Simulation summary

With GAM, we obtain for the (001) orthorhombic lead(II) oxide surface (space group P212121, no. 19) (13.0 Å thick) (remark: doubtful: it includes the strain energy of another functional's geometry) an E_surf of 0.3 J/m2.
Calculations on a substitutional vanadium impurity at the Ni site in B20 nickel monosilicide (site fraction 1/16) with r2SCAN+rVV10 yield a DOS near EF (about ±0.4 eV) of 0.283 states/eV per atom.
Calculations on a neutral Co vacancy (site 1 of 3) in La2Co3NiSi4 (space group P-4m2) (30-atom cell) with HSE06 yield a DOS near EF (about ±0.4 eV) of 0.366 states/eV per atom, a spin polarisation in the vicinity of the Fermi level of 11.73 %, a net magnetic moment of the simulation cell (spin only) of 12.53 μ_B and a largest single-site spin moment (m_max) of 1.709 μ_B.
With r2SCAN+SOC, we obtain for a two-dimensional structure of trigonal Ge2Te3 (space group P-31m, no. 162) (1L nanosheet) a computed VBM–CBM gap of 0.0 eV.
Calculations on the (100) monoclinic V2MnPd6 surface (space group C2/m, no. 12) (8.1 Å thick) with TM yield a workfunction of 4.1 eV.
With HSE06, we obtain for monoclinic Cd3HgS3Se (space group Cm, no. 8) a formation enthalpy of -0.6 eV atom⁻¹.
With HSE06, we obtain for rhombohedral Ir2CoAl4 (space group R-3m, no. 166) (remark: doubtful: it includes the strain energy of another functional's geometry) a formation enthalpy of -0.8 eV atom⁻¹.
Calculations on a substitutional Co impurity at the Ge site (CoGe) in thortveitite-type scandium pyrogermanate (site fraction 1/8) with r²SCAN (remark: doubtful) yield a computed widest DOS gap near the Fermi level EF of 1.971 eV.
With r2SCAN+D3(BJ), we obtain for monoclinic TiNb2WC2 (space group Pm, no. 6) a DOS near EF (about ±0.4 eV) of 0.451 states/eV per atom.
With r2SCAN+SOC, we obtain for Pt substituting for Ag in MgIrAgIn (space group F-43m) (1 in 8) a DOS near EF (about ±0.4 eV) of 0.383 states/eV per atom.
With GGA-PBEsol, we obtain for a substitutional P impurity at the S site (PS) (next to 4 Cd) in orthorhombic ordered Cd0.5Zn0.5S (space group Pmm2, no. 25) (site fraction 1/12) (remark: doubtful) a substitution energy E_sub of 2.3 eV.
With HSE06, we obtain for monoclinic ZnCd4Se2S3 (space group C2, no. 5) a median photon energy hν for optical transitions of 6.728 eV and a ΔH_mix relative to ZnCd4Se5 (I-4) and ZnCd4S5 (I-4) of 3.769 meV/atom.